Simulation summary

- oxidation by aqueous ClO⁻ of the Si-Si bond at a (100)-like SiHF-Si edge site of the H-terminated Si10 cage model of silicon, 3 further explicit waters, etchant at 1 mol/L, multistep oxidation: r2SCAN-D4/SMD//B3LYP-D4 (remark: this method missed its lab check; the change with temperature is unreliable; only the oxidant's O transfer was searched, and its Cl transfer may be much faster) log10 of the Eyring rate per bond in s⁻¹ (80 °C, 1 mol/L of etchant) 5.2
- one He atom on free-standing monolayer h-BN with a triangular 16-atom hole (ten B and six N) whose 12 rim atoms are replaced by O, the relaxed defect's two sides differ, and one is called the upper: RPBE-D3(0) on r2SCAN+rVV10 geometries (remark: r2SCAN+rVV10 missed its lab check on the few such cases measured) adsorption energy (in its physisorption well on the upper side, negative if bound) -0.026 eV
- Pd impurity at the (21-31) twin boundary of hcp Ru, one solute atom per 0.93 nm²: r²SCAN (remark: only its sign was checked against measurements; the host has moments that may be an artifact) Rice-Wang change in the work of separation per solute atom (negative if embrittling) (solute at its most stable site on either fracture surface) -0.91 eV, change in the work of separation per area (solute at its most stable site on either fracture surface) -0.16 J/m²
- otherwise H-covered Si(110), band of the bend of SiH bonded to three Si (4 modes per cell) at the reacting site after the step Br* + H* → HBr(g) (at two bonded surface atoms (Ge-Br and Ge-H)), 1.3 nm² cell: r2SCAN+rVV10 (remark: not checked against measurements; the product may have lower forms) infrared intensity (per cell, field normal to the surface) 1.8 km/mol
- Hf0.25Zr0.75O2 (Pca2₁) doped with Si at 6.25% of the cation sublattice, stress-free, one quasi-random Zr23Hf7Si2O64 cell: r²SCAN (remark: a more distorted form of the stress-free polar phase is lower) mean static permittivity (at fixed strain) 28.7, static permittivity along the long axis a (at fixed strain) 20.4, static permittivity along b (at fixed strain) 31.4, static permittivity along the polar axis c (at fixed strain) 34.2
- gas-phase addition Mo((CH3)3CN)2Cl2 + BCl3 → Mo(BCl2NC(CH3)3)((CH3)3CN)Cl3: transition-state theory with Eckart tunneling on ωB97M-V//ωB97X-D3(BJ) (remark: not checked against measurements; may be far slower at low pressure) log10 of the rate constant in cm³ molecule⁻¹ s⁻¹ (100 °C, high-pressure limit) -18.7, log10 of the rate constant in cm³ molecule⁻¹ s⁻¹ (200 °C, high-pressure limit) -18.2, log10 of the rate constant in cm³ molecule⁻¹ s⁻¹ (300 °C, high-pressure limit) -17.8, log10 of the rate constant in cm³ molecule⁻¹ s⁻¹ (400 °C, high-pressure limit) -17.5
- SrTiO3 (amorphous), reaction Sr-O + NH3 → Sr-NH2 + H-O of one molecule with one Sr-O bond, lowest found in a search over such bonds: rev-vdW-DF2 on r2SCAN+rVV10 geometries (remark: the same calculation in r2SCAN+rVV10 missed its lab check on reaction energies; a learned potential made the glass; the search is unsure in glasses with a metal; the attacked bond doesn't fully break) reaction energy (from the free gas and the empty glass, negative if favourable) 0.29 eV
- HfO2 (Pca21), Ta on Hf's site, charge -2, spin 1/2, about C1 symmetry, nucleus: Hf with 7 O at 2.04 to 2.24 Å, 3.38 Å from the atom with the most spin: HSE06 (remark: hardly checked against measurements for such a metal; this charge is never the stable one; the electron may be partly the host's own; the isotropic part lacks core polarization) isotropic ¹⁷⁷Hf hyperfine coupling a 27.0 MHz, axial ¹⁷⁷Hf hyperfine coupling b (A∥ = a + 2b) -0.68 MHz
- isolated Zr adatom on clean Ta-terminated θ-TaN(0001): rev-vdW-DF2 distance to the nearest Ta atom (at the easiest hop's saddle) 2.74 Å, height above the clean surface's outermost atom (at the easiest hop's saddle) 2.23 Å, Bader charge (at the easiest hop's saddle) 0.53 e, magnitude of its Hirshfeld spin moment (at the easiest hop's saddle) 1.01 μB
- amorphous InZnO_x (In/Zn = 5/1), In atom (neighbours O at 2.07, 2.09, 2.14, 2.15 and 2.24 Å; nearest metal Zn at 2.92 Å; 2.34 Å from the defect) at an O vacancy (charge +2; the missing O was bonded to 2 In and 1 Zn; nearest metals Zn at 2.3 Å, In at 2.3 Å, In at 2.5 Å, Zn at 3.0 Å and Zn at 3.1 Å): r2SCAN ΔSCF (remark: not checked against measurements; a learned potential made the glass; without the cell's charged background, about 0.2 eV higher per unit of positive charge) core-level In 3d binding-energy shift (relative to its element's mean in the defect-free film) 0.36 eV
- Y2O3 (bixbyite), (111) surface, no adsorbates, ligand transfer O* + SO2Cl2 → O-SO2Cl* + Cl*, which hands Cl to a top Y atom (originally bonded to 5 O), 1.94 nm² cell: r2SCAN+rVV10 (remark: not checked against measurements; a barrierless path may exist; a higher saddle may lie on the way; the saddle covers only a later part of the step) activation barrier (from the adsorbed state) 0.29 eV, transition-state energy (relative to the separated reactants) -0.84 eV, overall barrier (largest rise from any state to a later one) 0.29 eV
- Cu (#225), P adatom on the (111) surface, unreconstructed, with the B step (close-packed, with a triangular microfacet), on the vicinal (332) surface with terraces 11.7 Å wide, one P per 7.6 Å of step, with P in the terrace's middle, in an hcp hollow, bonded to 3 Cu of the terrace: r2SCAN+rVV10 on rescaled PBEsol geometries (remark: not checked against measurements) energy relative to its best terrace site 0.03 eV
- H at an O vacancy site in amorphous In Nb oxide with In and Nb in the atomic ratio 5:1, charge +1, with H bonded to In at 1.78 Å, Nb at 2.23 Å, and 2.58 Å from the nearest O: r²SCAN (remark: a learned potential made the glass; this method's wavenumbers just missed their lab check) highest harmonic wavenumber of H 1605 cm-1, Bader charge of H -0.43 e
- bond-breaking step that turns adsorbed CH2CNH into adsorbed CH2CN plus hydrogen adatom on Al/Ru-terminated RuAl(110): rev-vdW-DF2 N-H distance in the transition state (breaking bond) 1.47 Å, magnitude of the transition state's imaginary frequency (rigid slab) 1188 cm-1, net Bader charge on the adsorbate in the transition state -1.03 e, zero-point correction to the forward barrier -0.19 eV
- first saddle point on the reaction path for In–Sb bond rupture by HBr in water-solvated In(OH)2(H2O)-SbH2 (cluster model for InSb), 3 further explicit waters, etchant at 1 mol/L, its parts already together, a path on which the metal first binds the new group; at this point: In-Br forms: B3LYP-D4/C-PCM (remark: the vibrations don't confirm a saddle) In-Sb distance (bond to the leaving group) 2.773 Å, magnitude of the imaginary frequency 30 cm-1, In-Br distance (forming bond) 3.333 Å, angle between the forming bond and the bond to the leaving group 90 degrees
- amorphous InGaO_x (In/Ga = 3/1), O atom (bonded to 4 In; 3.77 Å from the defect) at interstitial H (charge -1; as a hydroxyl; nearest metals In at 2.5 Å, In at 2.6 Å, In at 2.8 Å, In at 3.0 Å and In at 3.3 Å): HSE06 on r2SCAN geometries (remark: such values missed their lab check; a learned potential made the glass; it may ionize in a larger cell; metals trap two of the electrons, and in HSE06 such forms are almost never as stable as charge +1) quadrupole coupling C_Q of ¹⁷O -2.50 MHz